First-principles data

amorphous SiO2 surface with 4.1 OH groups per nm², band of the rock of CH3 bonded to N (mixed with the rock of CH3 bonded to C; the lower in wavenumber of 2 such; 4 modes per cell) at the reacting site after the step O-H* + O-Hf(NEtMe)3* → (O)2Hf(NEtMe)2* + HNEtMe (earlier: Hf(NEtMe)4 binds at O-H and loses NEtMe as HNEtMe), simulation cell of 1.5 nm²; r2SCAN+rVV10 (remark: such values missed their lab check in r2SCAN+rVV10; one small patch, and a learned potential made the glass; the product may have lower forms); intensity-weighted band center in the harmonic approximation 1112 1/cm
zinc-blende SiGe [F-43m], interstitial H next to interstitial H, an ordered alloy, charge 0, C2v symmetry, local vibrational mode: the 3rd highest of 4, mainly a rattling of the whole H2 molecule; PBEsol at r2SCAN's lattice; harmonic mode frequency ω (64-site supercell, Brillouin zone sampled at one point) 697 1/cm
beta-silicon nitride, hydrogen interstitial neighboring a magnesium dopant on a silicon site (H_i–Mg_Si), charge 0, Cs symmetry, local vibrational mode: the highest of 3 found about its light atoms, mainly a stretch of N-H; r2SCAN meta-GGA; mode frequency (harmonic) 3303 1/cm; wavenumber ν̃ in the harmonic approximation for ²H on the defect's H site 2409 1/cm; ν̃_harm (¹⁴N → ¹⁵N at an N 1.03 Å from the defect H) 3296 1/cm
silicon, substitutional sulfur dopant neighboring a substitutional boron dopant (S_Si–B_Si), charge 0, C3v symmetry, local vibrational mode: the only one, 2-fold degenerate; r2SCAN meta-GGA; mode frequency (harmonic) 705 1/cm; harmonic mode frequency ω (64-site supercell, Brillouin zone sampled at one point) 716 1/cm; harmonic vibrational frequency with the defect's ¹¹B replaced by ¹⁰B 733 1/cm
hydroxylated monoclinic HfO2(-111) slab carrying 2.3 bridging and 2.3 terminal OH groups per square nanometer, band of the torsion of OH bonded to Hf (one mode per cell) at the reacting site before the step O-H* + HfBr4 → O-HfBr3* + HBr, simulation cell of 1.3 nm²; r2SCAN+rVV10 (remark: such values missed their lab check in r2SCAN+rVV10); harmonic normal-mode frequency 534 1/cm; ω_harm (D in place of H) 403 1/cm
Ge(100)-2×1 saturated with one OH and one H per dimer (OH groups aligned on one side of the row), band of the wag of CH2 bonded to C and N (mixed with the umbrella of CH3 bonded to C; 3 modes per cell) at the reacting site after the step O-H* + Hf(NEtMe)4 → O-Hf(NEtMe)3* + HNEtMe, simulation cell of 1.3 nm²; r2SCAN+rVV10 (remark: the product may have lower forms); intensity-weighted band center in the harmonic approximation 1370 1/cm; ω_harm (D in place of H) 1064 1/cm
4H-SiC [P63mc], P on Si's site next to interstitial C, 4H polytype, charge 0, Cs symmetry, local vibrational mode: the 3rd highest of 4, mostly of atoms other than the defect's C and P, in a phonon gap; RPBE at r2SCAN's lattice (remark: its lab check passed, but had no case like this); mode frequency (harmonic) 714 1/cm